crystal, system, method, remark, result
"F-adsorbed Au(100) (θ = 0.7 F/nm², initially adsorbate-free surface)", 1.34 nm² slab cell, r2SCAN+rVV10, from a provisional projection, "average F–Au ICOHP of added F bonded to 2 Au -1.25 eV; avg. F-Au bond order from ICOBI, added F on 2 Au 0.17"
SiCH₃(ads) on Mo₅Si₃(110) with Si termination, -, r2SCAN+rVV10//rev-vdW-DF2, the same calculation in rev-vdW-DF2 missed its lab check, "formation energy relative to CH₄(g), SiH₄(g) and H₂(g) -0.45 eV"